DFT results

r²SCAN run on C-for-Si substitution at the Σ5 (210)[001] symmetric tilt boundary in diamond-cubic Si, most stable site, charge 0, one solute atom per 0.99 nm² finished: shortest C-Si distance from the solute = 1.97 Å, Bader charge of the C solute = -2.54 e, Voronoi volume of the C solute = 13.0 Å³